Computed values

- rock-salt ZrN (Fm-3m): revPBE density of states within about 0.2 eV of the Fermi energy 0.328 states/eV per atom, mean Fermi velocity ⟨v_F⟩ 10.28 10⁵ m/s